Within GGA-PBEsol, Mg2Zn3CdO6 (space group Cm) (+3% uniaxial strain along [010]) is found to have a longest Cd bond length in the first coordination shell of 2.182 Å and an average lateral strain of -1.139 %.
the zinc cadmium tin oxide Zn$_3$CdSn$_2$O$_8$ (space group #6) ([001] axis strained uniaxially by -3.6%) was studied in GGA-PBEsol, where its longest Cd bond length in the first coordination shell equals 2.296 Å and its average lateral strain equals 0.910 %.
Within r²SCAN, HgZnCd$_2$Mg$_2$Te$_6$ (space group #5) (-0.5% (100) biaxial strain) is found to have a longest Cd bond length in the first coordination shell of 2.835 Å and a strain perpendicular to the (100) plane of 0.647 %.
Within GGA-PBEsol, the magnesium cadmium oxide Mg$_3$CdO$_4$ (space group #8) (at 2 GPa) is found to have a longest Cd bond length in the first coordination shell of 2.264 Å and a volume strain ε$_V$ of -1.528 %.
Within GGA-PBEsol, the nickel cadmium telluride Ni$_3$Cd$_3$Te$_4$ (space group #6) (-1.6% (010) biaxial strain) is found to have a longest Cd bond length in the first coordination shell of 3.520 Å and a strain perpendicular to the (010) plane of 1.216 %.
CdO3SZn3 (space group Pm, No. 6) (ε_biax = -0.75% in the (001) plane) was studied in GGA-PBEsol, where its longest Cd bond length in the first coordination shell equals 2.562 Å and its strain perpendicular to the (001) plane equals 0.778 %.
Within rev-vdW-DF2, Mg2CdSn5Se8 (space group Pm) (+0.8% biaxial strain in the (001) plane) is found to have a longest Cd bond length in the first coordination shell of 2.754 Å and a strain perpendicular to the (001) plane of -0.439 %.
the magnesium zinc cadmium oxide MgZn$_3$Cd$_2$O$_6$ (space group #8) (-2% (100) biaxial strain) was studied in GGA-PBE, where its longest Cd bond length in the first coordination shell equals 2.231 Å and its strain perpendicular to the (100) plane equals 2.328 %.
Zn$_5$Cd$_5$S$_2$Te$_8$ (space group #8) (-1% (100) biaxial strain) was studied in GGA-PBEsol, where its longest Cd bond length in the first coordination shell equals 2.789 Å and its strain perpendicular to the (100) plane equals 0.745 %.
the cadmium tin selenide CdSn$_5$Se$_6$ (space group #35) was studied in rVV10, where its longest Cd bond length in the first coordination shell equals 2.733 Å.
the Cd-Zr-Ni-In compound CdZrNi$_2$In (space group #65) ([001] axis strained uniaxially by -0.5%) was studied in GGA-PBEsol, where its longest Cd bond length in the first coordination shell equals 2.721 Å.
Within GGA-PBEsol, PbCdSn2S4 (space group C2/m) (-2.25% biaxial strain in the (100) plane) is found to have a longest Cd bond length in the first coordination shell of 2.774 Å and a strain perpendicular to the (100) plane of 2.672 %.
Cd$_4$BeSe$_2$Te$_3$ (space group #8) ([001] axis strained uniaxially by -1%) was studied in r²SCAN, where its longest Cd bond length in the first coordination shell equals 2.834 Å and its average lateral strain equals 0.397 %.
Zn$_3$Cd$_2$Se$_4$Te (space group #44) (-1.5% (001) biaxial strain) was studied in GGA-PBE, where its longest Cd bond length in the first coordination shell equals 2.808 Å and its strain perpendicular to the (001) plane equals 1.796 %.
Within GGA-PBE, the cadmium indium gallium oxide CdInGaO$_4$ (space group #74) (-2.25% (100) biaxial strain) is found to have a longest Cd bond length in the first coordination shell of 2.191 Å and a strain perpendicular to the (100) plane of 2.337 %.
Within GGA-PBE, CdSiO3 (space group C2/m) (-4.5% biaxial strain in the (100) plane) is found to have a longest Cd bond length in the first coordination shell of 2.860 Å and a strain perpendicular to the (100) plane of 22.82 %.